DFT results

Formula & Method & C-H distance in the transition state (breaking bond) [Å] & Magnitude of the transition state's imaginary frequency (rigid slab) [cm-1] & Net Bader charge on the adsorbate in the transition state [e] & Zero-point correction to the forward barrier [eV] \\
\hline
decomposition of surface-bound CHCHC(CC)CHCHCC to surface-bound CCHC(CC)CHCHCC and hydrogen adatom on Ru(0001) & rev-vdW-DF2 & 1.61 & 798 & -1.93 & -0.09 \\